Computed values

* alpha-Al2O3 in R-3c, Mg on Al's site next to Zr on Al's site, charge +1, spin 1/2, about C1 symmetry, nucleus: Al with 6 O at 1.85 to 1.96 Å, 1.94 Å from the atom with the most spin: r2SCAN on HSE06 geometries (remark: the isotropic part lacks core polarization) a_iso(²⁷Al) -13.0 MHz, ²⁷Al anisotropic hyperfine constant b (A∥ = a + 2b) 0.63 MHz
* wurtzite AlN in P63mc, Mg on Al's site next to Ti on Al's site, charge -1, spin 1/2, about Cs symmetry, nucleus: Al with 4 N at 1.85 to 1.89 Å, 3.03 Å from the atom with the most spin, mean of 2 alike: DD-PBE0 on HSE06 geometries (remark: the isotropic part lacks core polarization) a_iso(²⁷Al) 15.0 MHz, ²⁷Al anisotropic hyperfine constant b (A∥ = a + 2b) 0.77 MHz
* 4H-SiC in P63mc, Al on Si's site next to C on Si's site, 4H polytype, charge 0, spin 1/2, on the quasi-cubic site of Si and the quasi-cubic site of Si, about C1 symmetry, nucleus: Al with 4 C at 1.95 to 2.16 Å, part of the defect, 2.16 Å from the atom with the most spin: r2SCAN on HSE06 geometries (remark: the isotropic part lacks core polarization) a_iso(²⁷Al) -27.8 MHz, ²⁷Al anisotropic hyperfine constant b (A∥ = a + 2b) 8.69 MHz